Calculated properties

1. ZrY$_{2}$CaO$_{6}$ [R3, #146]: r2SCAN meta-GGA mean electron mass 0.76 m_e
2. LiBSe$_{2}$ [I$\bar{4}$2d, #122], under uniaxial strain of -0.5% in the [001] direction: DFT-LDA mean electron mass 0.39 m_e
3. GaHgN$_{3}$O$_{6}$ [R3, #146]: HSE06 hybrid DFT mean electron mass 0.46 m_e
4. Ag$_{2}$N$_{2}$C$_{2}$SO [Pm, #6]: r²SCAN+D3(BJ) mean electron mass 0.68 m_e
5. tungsten(IV) selenide (WSe$_{2}$) [P$\bar{6}$m2, #187], [11$\bar{2}$0], [1$\bar{1}$00] shear strain component = +1.8%: r2SCAN meta-GGA (remark: doubtful) mean electron mass 0.54 m_e
6. Ga2SSe2 [C2/m]: r2SCAN meta-GGA mean electron mass 0.42 m_e
7. PbSbSe2I [No. 12], external pressure of 1.5 GPa: GGA-PBEsol mean electron mass 0.22 m_e
8. C$_{5}$FeSe$_{5}$ [C2/c, #15]: r2SCAN meta-GGA mean electron mass 2.93 m_e
9. ZrMgSi$_{2}$O$_{7}$ [C2, #5]: HLE16 (remark: doubtful) mean electron mass 6.89 m_e
10. CdAuKS$_{2}$ [P2/c, #13]: mBEEF mean electron mass 0.48 m_e
11. ScGeNO$_{2}$ [I2$_{1}$2$_{1}$2$_{1}$, #24]: r2SCAN meta-GGA mean electron mass 0.53 m_e
12. carbon diselenide (CSe$_{2}$) [P4$_{2}$/mnm, #136], under 2 GPa pressure: optB86b-vdW (remark: doubtful) mean electron mass 0.74 m_e